Calculated properties

compound & symmetry & method & E$_f$ [eV atom⁻¹] \\
\hline
Ti2CN & I41/amd & PBEsol on rescaled r2SCAN geometries & -1.46 \\